GaInS2Te (space group Cc); PET-OMat-S (machine-learned potential); bulk modulus B_0 20 GPa
AgNi2VS4 (space group P-42m), +2.4% uniaxial strain along [110], other dimensions held; hybrid DFT (HSE06); total magnetic moment per atom 0.25 μB/atom
Ga3O14Si2TaZn3 (space group P321); DFT (r2SCAN); E_form -2.26 eV/atom
manganese telluride (MnTe) (space group Cmc21), +2.4% (100) biaxial strain; PBEsol+DMFT; maximum dynamically screened moment of a d shell in the paramagnetic state 4.768 Bohr magnetons; max. instantaneous d moment 4.792 Bohr magnetons
Cs5FH4 (space group C2/m); hybrid DFT (HSE06); volume 31.6 Å³/atom
MgRuSi2O6 (space group C2/m); DFT (r2SCAN); transverse elastic wave velocity in the polycrystal 3.163 km s⁻¹; Debye temperature Θ_D from the average sound velocity 480.9 K
OTe5W3 (space group Cm); hybrid DFT (HSE06); theoretical band gap 1.28 eV
ordered ZnS0.2Se0.8 (space group R3m), +1.2% (11-20) biaxial strain; DFT-PBEsol (remark: doubtful); ε_s 10.3
AlCoCu (space group P4/nmm); DFT-PBEsol; E_form -0.24 eV/atom
Pb3ZnS2Se2 (space group R3m); hybrid DFT (HSE06); theoretical minimum vertical band gap 1.300 eV
Al4BAs5 (space group R3m); DFT-PBEsol; electron band mass 0.10 m0
LiHg2BSe4 (space group I-4), +3% biaxial strain in the (001) plane; hybrid DFT (HSE06); lowest Γ-point phonon frequency excluding acoustic modes (imaginary reported as negative) 31.86 cm⁻¹